Calculated properties

With DFT (PBE), we obtain for ordered Ge₀.₅Sn₀.₅O₂ (P2₁/m) a V/N of 13 A^3/atom.

Calculations on Co4NiPtCu2 (P2/m) (2 + 2 superlattice) with DFT (PBEsol) yield an avg. distance from Ni to its 12 NNs of 2.494 Å and an avg. distance from Pt to its 12 NNs of 2.555 Å.

With DFT (PBE), we obtain for ordered PbS₀.₅Te₀.₅ (Pm) an average Pb nearest-neighbor distance of 2.826 Å.

With DFT-LDA, we obtain for a sheet of ZrSSe (two layers, turned 180°, S over S) a valence band maximum below the vacuum level of 5.9 eV.